Simulation summary

La3ReO8 (Cmcm) was studied in DFT-r2SCAN, where its electron effective mass equals 2.90 m₀.

Within DFT-r2SCAN, Rb2ThF6 (P-62m) is found to have an electron effective mass of 2.60 m₀.